{"compound": "zinc silicate-V", "space_group": "Imma, No. 74", "system": "+3% biaxial strain parallel to (001), zero out-of-plane strain", "method": "r²SCAN", "energy relative to the unstrained cell [meV/atom]": 22.78, "mean in-plane stress, positive in tension [GPa]": 11.40}
{"compound": "ScBiS3", "space_group": "R3c", "system": "+2% biaxial strain in the (0001) plane, other dimensions held", "method": "r2SCAN+rVV10", "calculated smallest direct gap [eV]": 2.017}
{"compound": "tetragonal BaNaSeF", "space_group": "P4/nmm, No. 129", "method": "SevenNet-0 (machine-learned potential)", "remark": "without LO-TO splitting", "highest zone-center phonon [cm⁻¹]": 275}
{"compound": "tetragonal Pt2RhCo4Ni", "space_group": "P4/mmm, No. 123", "method": "MACE-MPA-0 (machine-learned potential)", "formation energy [eV per atom]": 0.0}